DFT results

When Y2CdSe4 (Imma) is calculated with r2SCAN+rVV10, the formation energy from the elements is -1.70 eV atom⁻¹.

We ran r2SCAN meta-GGA on the (130) surface of GaHf₃N (Cmcm) and found that its surface energy σ is 1.85 J/m^2.